ring-C6 adsorbed on Ru(0001), ring-C6: a ring of bare carbon atoms / rev-vdW-DF2 / shortest bond from adsorbate C to surface Ru 2.07 Å / C-C bond length within the adsorbate 1.45 Å